DFT results

Ba2Mg4In3Sn [P-4m2] was studied in DFT-r2SCAN, where its bandwidth of hyperbolic dispersion equals 0.00 eV and its ⟨ε<sub>2</sub>^inter⟩ (800–2500 nm) equals 25. Within r2SCAN+rVV10, BaAl [R-3m] is found to have a bandwidth of hyperbolic dispersion of 0.00 eV and a ⟨ε<sub>2</sub>^inter⟩ (800–2500 nm) of 21. Within DFT-r2SCAN, SrPt<sub>2</sub>Zn<sub>2</sub> [I4/mmm, #139] is found to have a bandwidth of hyperbolic dispersion of 0.00 eV and a ⟨ε<sub>2</sub>^inter⟩ (800–2500 nm) of 33. Within DFT-r2SCAN, Zr<sub>2</sub>Ni<sub>2</sub>Ga [Immm, #71] is found to have a bandwidth of hyperbolic dispersion of 0.00 eV and a ⟨ε<sub>2</sub>^inter⟩ (800–2500 nm) of 45. Within DFT-r2SCAN, Ca<sub>2</sub>Ni<sub>2</sub>Zn [C2/c, #15] is found to have a bandwidth of hyperbolic dispersion of 0.00 eV and a ⟨ε<sub>2</sub>^inter⟩ (800–2500 nm) of 35. Within DFT-r2SCAN, LaCuZn [P-62m, #189] is found to have a bandwidth of hyperbolic dispersion of 0.00 eV and a ⟨ε<sub>2</sub>^inter⟩ (800–2500 nm) of 48. La8RhZn2 [C2/m] was studied in DFT-r2SCAN, where its bandwidth of hyperbolic dispersion equals 0.00 eV and its ⟨ε<sub>2</sub>^inter⟩ (800–2500 nm) equals 52. Within DFT-r2SCAN, CaPdCuGa [R3m, #160] is found to have a bandwidth of hyperbolic dispersion of 0.00 eV and a ⟨ε<sub>2</sub>^inter⟩ (800–2500 nm) of 9.3. CaZn2Ga2 [I4/mmm] was studied in DFT-r2SCAN, where its bandwidth of hyperbolic dispersion equals 0.00 eV and its ⟨ε<sub>2</sub>^inter⟩ (800–2500 nm) equals 18. Ti<sub>2</sub>Ni<sub>9</sub>Cu [P4/mmm, #123] was studied in DFT-r2SCAN, where its bandwidth of hyperbolic dispersion equals 0.00 eV and its ⟨ε<sub>2</sub>^inter⟩ (800–2500 nm) equals 47. Within DFT-r2SCAN, BaPtZnSn<sub>2</sub> [P4/nmm, #129] is found to have a bandwidth of hyperbolic dispersion of 0.00 eV and a ⟨ε<sub>2</sub>^inter⟩ (800–2500 nm) of 26. MgAlSi [P4/nmm] was studied in DFT-r2SCAN, where its bandwidth of hyperbolic dispersion equals 0.00 eV and its ⟨ε<sub>2</sub>^inter⟩ (800–2500 nm) equals 28.